Computed values

At the r²SCAN+rVV10 level, the V(110)/w-GaN(0001)/V(110) capacitor in short circuit (8-cation-layer film, bcc V coherently strained to the film, monodomain) (remark: not checked against measurements; an interface reacted; a band edge is near the Fermi level in r2SCAN+rVV10, so carriers may spill into the film) shows an out-of-plane polarization ratio P_mid-film/P_bulk of 102 %.
At the r²SCAN+rVV10 level, a short-circuited Ru(0001)/Hf₀.₅Zr₀.₅O₂(111)/Ru(0001) capacitor with a polar Pca2_1 film (6 cation planes thick, ordered alloy, hcp Ru strained to fit the film, abrupt single-domain model, polarization counted from cubic fluorite, with In in place of all the outermost cations and 1/2 O removed for each outermost cation at its top interface, polarized toward the top interface) (remark: not checked against measurements) shows an out-of-plane polarization ratio P_mid-film/P_bulk of 136 %.